Computed values

LAK on r2SCAN geometries run on a-InGaZnO4 at a low density of 4.75 g/cm³, Zn atom (neighbours O at 1.89, 1.92, 1.99 and 2.14 Å; nearest metal Zn at 2.73 Å; 2.5 Å from the defect) at an O vacancy holding two H (charge +1; as two H on metals; the missing O was bonded to 1 In and 3 Zn; nearest metals Zn at 1.8 Å, In at 2.0 Å, Zn at 2.1 Å, Zn at 3.0 Å and Zn at 3.1 Å) (remark: a learned potential made the glass; the structure isn't a minimum in HSE06; this form is never the stable one in HSE06) finished: s-channel spin population in the atom's projector augmented-wave sphere = -0.002 electrons, p-orbital spin population in the atom's PAW sphere = -0.003 electrons, d spin density integrated over the atom's PAW sphere = 0.005 electrons